Simulation summary

scalar-relativistic r2SCAN gives an isolated neutral I–Ba atom pair (lowest-lying state found, unrestricted orbitals) a S² expectation value at an internuclear distance of 1.4 Å of 3.76, a S² expectation value at an internuclear distance of 1.5 Å of 3.76, a S² expectation value at an internuclear distance of 1.6 Å of 3.76, a S² expectation value at an internuclear distance of 1.8 Å of 0.75, a S² expectation value at an internuclear distance of 2 Å of 0.75 and a S² expectation value at an internuclear distance of 2.2 Å of 0.75. RPBE//r2SCAN+rVV10 gives the reaction H2S(g) → S(surface) + H2(g) on initially clean Ni(111) after adsorption of 9.6 S atoms per nm² (lateral cell area of 0.62 nm²) (remark: r2SCAN+rVV10 missed its lab check; a rebuilt layer, which a real surface needn't reach; its electronic state is in doubt) a ΔE$_{r}$ averaged over coverage from 0 to this value of -0.87 eV. scalar-relativistic Hartree-Fock predicts that an isolated pair of neutral Ar and Os atoms (lowest electronic state found, relative to the separate atoms) (remark: not checked against measurements; lacks spin-orbit coupling, which matters here) has an interatomic potential energy U(r) at r = 1.6 Å of 14.48 eV, an interatomic potential energy U(r) at r = 1.8 Å of 7.181 eV, an interatomic potential energy U(r) at r = 2 Å of 3.789 eV, an interatomic potential energy U(r) at r = 2.2 Å of 2.183 eV, an interatomic potential energy U(r) at r = 2.4 Å of 1.370 eV and an interatomic potential energy U(r) at r = 2.6 Å of 0.902 eV. scalar-relativistic CCSD(T) gives an isolated pair of neutral Ca and Ti atoms (lowest electronic state found, relative to the separate atoms) (remark: not checked against measurements; less sure, as one determinant describes the pair poorly) an interatomic potential energy U(r) at r = 2 Å of 2.718 eV and an interatomic potential energy U(r) at r = 2.2 Å of 1.868 eV. rev-vdW-DF2 predicts that HCOOH* → HCOO* + H* on ethylbenzene-precovered Mo(110) (1.7 molecules/nm²) (1.75 nm² cell, PhEt: ethylbenzene) (remark: this method missed its lab check on clean surfaces' barriers; the search may have missed a lower arrangement of the layer) has a reaction barrier measured from the adsorbed reactant of 0.56 eV and an activation barrier for the back reaction starting from separately adsorbed products of 1.79 eV. HSE06 on r2SCAN+rVV10 geometries gives yttrium-doped zinc blende Al$_{0.83}$Sc$_{0.17}$N, 2.08 at.% on the cation sublattice (σ = 0, single SQS configuration, Al$_{39}$Sc$_{8}$YN$_{48}$) (remark: not checked against measurements) a valence-band-edge shift from the wurtzite phase, referenced to the anions of 0.04 eV and a conduction band minimum relative to that of the wurtzite phase, anion-aligned of -0.95 eV. r2SCAN predicts that an O atom (bonded to 2 In and 2 Zn; 3.19 Å from the defect) at an O vacancy holding one H (charge +1; as H on metal; the missing O was bonded to 1 In, 1 Ga and 2 Zn; nearest metals In at 2.0 Å, Zn at 2.3 Å, Zn at 2.4 Å, Ga at 2.7 Å and Zn at 3.5 Å) in amorphous In-Ga-Zn oxide (In:Ga:Zn = 1:1:2) (remark: not checked against measurements; a learned potential made the glass; includes a lasting rearrangement of the glass; without the cell's charged background, about 0.2 eV higher per unit of positive charge; with the core hole its sign may differ) has an initial-state contribution to the O 1s binding energy shift from the average over O atoms in the defect-free film of 0.45 eV and an initial-state oxygen 1s core-electron binding energy minus that of the same atom without the defect of 0.00 eV. r2SCAN predicts that interstitial Ta in tetragonal PbTiO3 (P4mm) (remark: the spin is unsure; a lower state may be missing) has an unpaired electron count at charge +1 of 0.0.